Within PBEsol, HfSn₂Ge₃Si₂O₁₆ (#25) is found to have a mean nearest-neighbour (NN) distance of hafnium for a coordination number of 6 of 2.032 Å.